First-principles data

1. SiI₃N(CH₃)₂(ads) → SiI₂N(CH₃)₂(ads) + I(ads) on Si-terminated TaSi₂(10-12): harmonic transition-state theory on r2SCAN+rVV10//rev-vdW-DF2 (remark: the same calculation in rev-vdW-DF2 missed its lab check on barriers; the surface itself rearranges) log10(k_rev/s⁻¹) at 300 °C, per site at unit coverages -5.7